DFT results

1. Eu$_2$Zn$_4$Si$_3$Ge (Amm2, #38): BLYP+U+SOC magnetic moment 1.39 μB per atom
2. SrMgAg, (100) film, about 9 Å thick (on the ordered crystal's own axes): SCAN+rVV10 work function φ 3.08 eV
3. Zn$_6$Sb$_3$AsO$_{12}$ (Pc, #7): HSE06 calculated band gap E$_g$ 4.46 eV
4. HfAuAg (P4/nmm), Ni substituting for Au, 1 in 8: r2SCAN+rVV10 density of states within about 0.4 eV of the Fermi energy 0.394 states/eV per atom
5. In$_5$AlP$_4$Sb$_2$ (P1, #1), $\mathrm{Ge_{P}}$ center (site 2 of 4), 1 in 8: vdW-DF-C09 (remark: doubtful: it includes the strain energy of another functional's geometry) substitutional energy 1.06 eV
6. Hf4SSe6Te (P3m1), I substituting for Se (site 6 of 6), 1 in 24: rVV10 density of states within about 0.4 eV of the Fermi energy 0.237 states/eV per atom
7. Sr$_2$PdLiAs$_2$ (Amm2, #38): r2SCAN a 8.643 angstrom, length of lattice vector b 4.349 angstrom, cell length c 7.542 angstrom, ρ 5.136 g cm⁻³, ⟨d$_{NN}$⟩ 2.769 angstrom, mean nearest-neighbour (NN) distance of lithium for a coordination number of 3 2.512 angstrom
8. In$_2$Al$_2$PSb$_2$As (Cmm2, #35): HSE06 K$_0$ 60 GPa
9. Cd$_3$HgS$_3$Te (Pmm2, #25): r2SCAN formation energy per atom -0.61 eV/atom
10. SrMg$_2$PtIn (I4mm, #107): optB86b-vdW density of states within about 0.4 eV of the Fermi energy 0.534 states/eV per atom
11. Ca$_5$Ir$_3$O$_{12}$ (P$\bar{6}$2m, #189), $\mathrm{Cl_{O}}$ center (4-fold site), 1 in 24: LDA (remark: doubtful: it includes the strain energy of another functional's geometry) substitutional energy 1.73 eV
12. TaSn$_3$S$_2$Se$_6$ (P2/m, #10), 2D sheet, 2 layers: r2SCAN+D3(BJ)+SOC (remark: doubtful) work function φ 5.45 eV
13. beta-silicon nitride, $\mathrm{Ag_{Si}}$ center, 1 in 18: r2SCAN a 7.648 angstrom, cell length c 2.939 angstrom, average bond length at the dopant site (4 nearest neighbors) 2.032 angstrom, relative variation of the volume per atom 2.839 %
14. Ba$_4$Y$_4$SbAs$_3$ (Amm2, #38): PBEsol formation energy per atom -0.92 eV/atom
15. TiIrZn2 (F-43m): r2SCAN density of states within about 0.2 eV of the Fermi energy 0.720 states/eV per atom, mean magnitude of the group velocity on the Fermi surface 3.410 10⁵ m/s
16. Rb$_2$LiInF$_6$ (Fm$\bar{3}$m, #225), $\mathrm{Tl_{Rb}}$ center, 1 in 8: GW (G0W0@r2SCAN) calculated largest spacing between adjacent energy levels near the Fermi level 8.389 eV, calculated gap between the highest occupied and lowest unoccupied levels 8.389 eV
17. Ba$_4$LaSn$_3$O$_{12}$ (Im$\bar{3}$m, #229): r2SCAN density of states within about 0.4 eV of the Fermi energy 0.637 states/eV per atom
18. Ca2AlTaO6 (P21/c), (010) surface, 8.1 Å film: HSE06 valence band maximum below the vacuum level 6.86 eV
19. CuCd$_2$GaTeS$_3$ (Cm, #8): r2SCAN atomic volume 24.0 Å³/atom
20. PdSnS4 (C2/m), neutral S interstitial, 36-atom cell, from the pure elements: SevenNet-l3i5+D3(BJ) (machine-learned potential) E$_f$ 0.51 eV
21. V3Ni2 (I4/mmm): PBEsol formation energy per atom -0.17 eV/atom
22. CoRh3Cu4Al8 (Imm2): PET-OMat-S (machine-learned potential) formation energy per atom -0.61 eV/atom
23. CaAuInGa (Cmc2$_1$, #36), (010)-oriented surface, 10.5 Å film: PET-OMat-S (machine-learned potential) γ$_{surf}$ 0.56 J/m2
24. ScAl2N3 (P3m1), neutral Sc-on-Al antisite (site 3 of 4), 48-atom cell: DSH calculated largest spacing between adjacent energy levels near the Fermi level 5.048 eV, calculated gap between the highest occupied and lowest unoccupied levels 5.048 eV